| crystal | space group | system | functional | remark | ¹¹⁵In nuclear quadrupole coupling constant [MHz] | asymmetry parameter η |
|---|---|---|---|---|---|---|
| indium gallium zinc oxide | P2/m, #10 | interstitial N (N_i), Ga and Zn ordered in rows, charge +2, spin 1/2, about Cs symmetry, nucleus: In with 6 O at 2.11 to 2.23 Å, 4.46 Å from the atom with the most spin, mean of 2 alike | HSE06 | the sign means little, as η is near 1 | 181 | 1 |